Simulation summary

Calculations on YNiGe$_{3}$ in Cmmm with B3LYP yield a formation energy from the elements of -0.52 eV per atom. Calculations on LuNi$_{2}$B$_{2}$C in I4/mmm with vdW-DF-cx yield a formation energy from the elements of -0.55 eV per atom. Calculations on NaSi$_{3}$BO$_{8}$ in P$\bar{1}$ with PBE0 yield a formation energy from the elements of -2.77 eV per atom. Calculations on BaLa2In2Se7 in Pbam with vdW-DF3-opt2 yield a formation energy from the elements of -1.48 eV per atom. With r²SCAN+rVV10, we obtain for beta-UO3 in P21 (remark: it relaxed far from the starting structure) a formation energy from the elements of -3.17 eV per atom. Measurements on UO3 (P21) find a formation enthalpy of -1220 kJ/mol (β). With PBEsol, we obtain for ZnSb2O6 in P42/mnm a formation energy from the elements of -1.47 eV per atom. With BLYP, we obtain for EuIrGe$_{3}$ in I4mm a formation energy from the elements of -0.53 eV per atom. With revPBE, we obtain for Ti$_{2}$SnC MAX phase in P6$_{3}$/mmc a formation energy from the elements of -0.70 eV per atom.